Computed values

4H-ZnS [P63mc, No. 186], +3.6% biaxial strain in the (0001) plane, other dimensions held
functional: DFT-PBE
⟨dNN⟩: 2.391 Å
min. Zn–1NN distance: 2.389 Å
largest Zn–ligand distance in the first coordination shell: 2.425 Å

InAl5P6 [Cm, No. 8], -3% uniaxial strain along [010], other dimensions held
functional: DFT-PBE
⟨dNN⟩: 2.369 Å
min. In–1NN distance: 2.497 Å
largest In–ligand distance in the first coordination shell: 2.535 Å